Calculations on Sn3SiO8 (R-3) with HSE06 yield a computed smallest direct gap of 3.166 eV and a hole mass (harmonic mean over directions) of 1.822 m_e. Calculations on SnSi<sub>3</sub> (Pmmn) (-1.5% biaxial strain in the (010) plane) with OFR2 yield a computed smallest direct gap of 0.358 eV.